According to optPBE-vdW, a neutral Sn-site vacancy in AgCuNiSn (P2$_{1}$/m) (32-atom cell) has a mean density of states in a window of roughly ±0.4 eV centred on E$_{F}$ of 0.449 states/eV per atom. According to HISS+SOC, a (001)-oriented surface of titanium monotelluride (TiTe) (Pnma) (10.0 Å film) (remark: doubtful: it includes the strain energy of another functional's geometry) has a surface energy of 0.7 J/m². According to MACE-MPA-0 (machine-learned potential), a (100)-oriented NpAsTe surface (P4/nmm) (10.1 Å film) has a surface energy of 0.9 J/m². According to GGA-PBEsol, a Br substitutional on As in NiAs-type aluminum arsenide (P6$_{3}$/mmc) (1 in 24) has an a-axis length of 3.741 Å, a cell parameter along the c axis of 6.000 Å, an average distance from the dopant site to its 6 nearest neighbors of 2.799 Å and a volume change per atom of 1.027 %. According to rVV10+SOC, MnSnS$_{4}$ (P2/m) has a magnetic moment of 0.5 μB/atom. According to r²SCAN, a (110)-oriented Ti$_{3}$Fe$_{2}$Ga surface (P4/mmm) (8.2 Å film) has a surface energy of 2.1 J/m². According to GGA-PBEsol, La2Pt4PdGa3 (C222) has a mean density of states in a window of roughly ±0.4 eV centred on E$_{F}$ of 0.485 states/eV per atom. At the GGA-PBEsol level, Pu$_{2}$Ni$_{2}$Sn (P4/mbm) (remark: not the ground state) shows an a-axis length of 7.018 Å and a cell parameter along the c axis of 3.814 Å.